When InAs(100) contacted by V is calculated with r²SCAN with HSE06 band edges (remark: this method failed a lab check: a barrier's change between two contacts on one III–V crystal; this method failed a lab check: a barrier's change between two nitrides or other such compounds on Si or Ge), the Schottky barrier to the conduction band is -0.38 eV and the Schottky barrier to the valence band is 0.63 eV.
We ran r²SCAN+rVV10 on HfIr₃(111) covered by Zr₃O(0001) and found that its work of separation (WoS) is 5.54 J/m2, its smallest cross-interface atomic separation is 2.63 Å and its work function of Zr₃O minus that of HfIr₃ is -0.50 eV.